First-principles data

Task: estimate the r2SCAN+rVV10 result for a single Mg adatom on α-cristobalite SiO2(101) with 2.4 OSiMe3 and 2.4 OH per nm² (unreacted with the surface) (remark: this method missed its lab check; an atom lies within the surface).
Answer: single-atom adsorption strength relative to the gas-phase atom (higher = more strongly bound) 0.16 eV